compound, case, theory, remark, mean CN_eff(Sr), average nearest-neighbor bond length of Sr [Å], mean Sr Bader charge [e], minimum distance r_min from Sr to the O vacancy site [Å], mean Δ(bond vector) far from dopants [Å]
freestanding (101)-oriented tetragonal Hf₀.₅Zr₀.₅O₂ (P42/nmc) thin film with a thickness of 6 cation layers, "indexed on a 3.6 × 3.6 × 5.2 Å cell, Hf and Zr in alternate planes, bare, doped with 1 Sr for Hf and 1 O vacancy per 45 Å² cell, dopants in the second cation layer", r²SCAN+rVV10, not checked against measurements; the doped film is only metastable, 7.8, 2.464, 1.60, 4.02, 0.03
freestanding (101)-oriented tetragonal ZrO₂ (P42/nmc) thin film with a thickness of 6 cation layers, "3.6 × 3.6 × 5.2 Å cell setting, bare surfaces, 1 Zr replaced by Sr in the 2nd cation layer and 1 O removed from the slab per 45 Å² cell", r²SCAN+rVV10, not checked against measurements, 7.8, 2.464, 1.60, 4.04, 0.03